Simulation summary

formula & symmetry & functional & wavenumber of the lowest-lying q = 0 optical phonon computed with an ML potential (negative for an unstable mode) [cm^-1] & MLIP highest zone-center phonon frequency without the non-analytical correction [cm^-1] & MLIP-predicted frequency of the softest cell-doubling mode (negative for an unstable mode) [cm^-1] & MLIP minimum phonon frequency ω$_{min}$ (negative if imaginary, otherwise 0) [cm^-1] & maximum phonon frequency (machine-learning potential) [cm^-1] & average vibrational frequency calculated with a machine-learned force field [cm^-1] \\
\hline
Cs3Pb2F7 & Cmc21 & a learned potential, harmonic, on a structure that the potential relaxed and DFT didn't & 19 & 417 & 10 & 0 & 418 & 135 \\
Li$_2$TiTeO$_6$ & R3, rhombohedral & a learned potential, harmonic, on a structure that the potential relaxed and DFT didn't & 217 & 852 & 121 & 0 & 932 & 417 \\